Crystal & Space group & Case & Theory & Computed VBM–CBM gap [eV] \\
\hline
Pt$_{3}$Pd$_{2}$ & - & thin (110)-oriented layer, about 8 Å thick ({100} on the underlying cubic axes), with Ni for the outermost Pd & DFT-HSE06 & 0.0 \\
triclinic MoWOsTe$_{4}$ & No. 2 & - & CAM-B3LYP & 3.1 \\